Calculated properties

Task: estimate the WC result for Zn₃HgS₄ (Amm2).
Answer: formation energy -0.76 eV/atom